Calculated properties

r²SCAN predicts that monoclinic ordered TiGe$_{0.5}$Si$_{0.5}$ (P2$_{1}$/m) has a calculated electronic band gap of 0.00 eV.
r2SCAN+rVV10 predicts that MgIn2Se2S2 (R-3m) has a magnetic moment per atom of 0.00 Bohr magnetons per atom.
HSE06 predicts that orthorhombic CsTe$_{3}$YZn (Cmcm) has a calculated electronic band gap of 2.11 eV.
HSE06 gives CrTiVS4 (Cm) a calculated E$_{g}$ (direct) of 1.55 eV.
r²SCAN predicts that tetragonal AlPt$_{5}$Sb (P4/mmm) has an E$_{form}$ of -0.57 eV per atom.
HSE06 gives orthorhombic Lu$_{2}$Mo$_{3}$O$_{12}$ a volume per atom of 20.3 Å^3/atom.
r2SCAN0 gives Zn2Ge3O8 (P4332) an ε$_{inf}$ of 3.34, a min ω$_{opt}$(Γ) of 120 cm-1 and a top of the phonon spectrum at Γ with the LO–TO correction applied of 818 cm-1.
r²SCAN predicts that MgVO3 (Cmcm) has a magnetic moment per atom of 0.00 Bohr magnetons per atom.